{"compound": "amorphous InGaZnO4 with a low mass density of 5.24 g cm⁻³", "system": "Ga atom (neighbours O at 1.91, 1.92, 1.95 and 2.12 Å; H at 1.57 Å; nearest metal Zn at 2.89 Å; 1.57 Å from the defect) at an O vacancy holding one H (charge -1; as H on metal; the missing O was bonded to 2 Ga and 1 Zn; nearest metals Zn at 1.5 Å, Ga at 1.7 Å, Ga at 2.1 Å, In at 3.3 Å and In at 3.8 Å)", "method": "r2SCAN meta-GGA", "remark": "not checked against measurements; a learned potential made the glass; metals trap two of the electrons, and in HSE06 such forms are almost never as stable as charge +1; without the cell's charged background, about 0.2 eV higher per unit of positive charge; with the core hole its sign may differ", "Ga 1s XPS binding energy shift (initial-state approximation) referenced to the mean of all Ga sites in the defect-free film [eV]": -0.16, "Ga 1s binding energy shift in the initial-state approximation, relative to the same atom without the defect [eV]": -0.46}